[DFT (r2SCAN)] intermetallic Co2RuPdCu3 (Fmm2): average DOS within approximately ±0.4 eV of the Fermi level = 0.785 states/eV per atom, spin polarization near E_F = -20.95 %, maximum local spin moment = 2.063 μB
[DFT-LDA] intermetallic TaV2Fe3 (P4/mmm), neutral vacancy on the tantalum sublattice (v_Ta), 24-atom host supercell (remark: doubtful): average DOS within approximately ±0.4 eV of the Fermi level = 1.336 states/eV per atom
[DFT (PBEsol)] intermetallic Ta5W5Mo2 (C2/m), neutral vacancy on the tantalum sublattice (V_Ta) (next to 2 Mo, 2 Ta and 4 W), 36-atom host supercell: average DOS within approximately ±0.4 eV of the Fermi level = 0.640 states/eV per atom
[DFT (PBEsol)] Mn2N (P-31m), C substituting for N (site 1 of 2), 1 in 9: average DOS within approximately ±0.4 eV of the Fermi level = 0.929 states/eV per atom, spin polarization near E_F = 9.35 %, net μ_spin per cell = 31.36 μB, maximum local spin moment = 1.682 μB
[r2SCAN+rVV10] intermetallic NbRh (Pmma), cobalt dopant on a rhodium site (Co_Rh) (site 2 of 2), substituted fraction x = 1/12: average DOS within approximately ±0.4 eV of the Fermi level = 0.870 states/eV per atom
[HISS] intermetallic SrMgCu10 (Pmmm): average DOS within approximately ±0.4 eV of the Fermi level = 0.256 states/eV per atom
[DFT (PBEsol)] La3Al2I2 (lanthanum aluminum iodide) (P-1): average DOS within approximately ±0.4 eV of the Fermi level = 0.657 states/eV per atom
[TASK] Heusler MnCo2Si (Fm-3m), indium dopant on a cobalt site (In_Co), 12.5% In substitution: average DOS within approximately ±0.4 eV of the Fermi level = 0.282 states/eV per atom, spin polarization near E_F = 30.61 %, net μ_spin per cell = 21.76 μB, maximum local spin moment = 3.578 μB